| compound | symmetry | case | theory | remark | E_f [eV/atom] |
|---|---|---|---|---|---|
| monoclinic KInS2 | C2, No. 5 | - | GGA-PBEsol | - | -0.9 |
| tetragonal Sc2Ir4SnGe | P4/mmm, No. 123 | 1 + 1 superlattice | SevenNet-0 (machine-learned potential) | - | -0.7 |
| tetragonal CdZr3 | I4/mmm, No. 139 | - | RPA@r2SCAN | - | -0.1 |
| monoclinic Au2MnRhS4 | P2, No. 3 | 1 + 1 superlattice | GGA-PBEsol | - | -0.4 |
| tetragonal MnVRh2 | P4/mmm, No. 123 | 4 + 4 superlattice | GGA-PBEsol | - | -0.2 |
| tetragonal ZrNi2Ge2 | I4/mmm, No. 139 | - | r²SCAN | - | -0.6 |
| CdHgP4 | F222 | - | GGA-PBEsol | - | 0.0 |
| tetragonal W2Ag2CuAl3 | P4mm, No. 99 | - | GGA-PBEsol | - | 0.2 |
| orthorhombic SrPd2Al | Pmmn, No. 59 | - | BEEF-vdW | doubtful: it includes the strain energy of another functional's geometry | -0.7 |
| orthorhombic Pt2Pd2Fe3Co3 | Pmm2, No. 25 | 1 + 1 superlattice | HSE06 | doubtful: it includes the strain energy of another functional's geometry | -0.3 |
| Fe3CuBi2Sb2Te4 | P1 | 2 + 2 superlattice | r²SCAN | not the ground state | 0.1 |
| Ca6SnGeO2 | Pmma | 2 + 2 superlattice | r2SCAN+rVV10 | doubtful: it includes the strain energy of another functional's geometry | -1.8 |
| orthorhombic Ti4In | Immm, No. 71 | - | PET-OMat-S (machine-learned potential) | - | -0.1 |
| tetragonal K2TiCl5 | P4/mmm, No. 123 | - | r²SCAN | - | -2.1 |
| tetragonal InGaBiAs | P-4m2, No. 115 | 2 + 2 superlattice | r²SCAN | - | -0.2 |
| tetragonal ScZr3P2 | I4mm, No. 107 | - | r²SCAN | - | -1.1 |
| monoclinic CsCu2Cl2I | P21/m, No. 11 | - | r²SCAN | - | -1.1 |
| tetragonal In2SeS | P4/nmm, No. 129 | 2 + 2 superlattice | MACE-MPA-0 (machine-learned potential) | - | -0.4 |
| orthorhombic VMoNi4 | Pmmm, No. 47 | 1 + 1 superlattice | GGA-PBEsol | - | -0.2 |
| tetragonal CrNi3 | P4/mmm, No. 123 | - | GAM | - | 0.1 |
| monoclinic K2AlRhSeS3 | Cm, No. 8 | 1 + 1 superlattice | LDA | doubtful: it includes the strain energy of another functional's geometry | -1.2 |
| monoclinic Y6AsPTe4 | P2/m, No. 10 | 1 + 1 superlattice | r²SCAN | - | -1.7 |
| MgAlY6C2 | P4/mmm | 2 + 2 superlattice | N12 | doubtful: it includes the strain energy of another functional's geometry | -0.3 |
| rhombohedral PtAuAg2 | R3m, No. 160 | - | r²SCAN | - | 0.0 |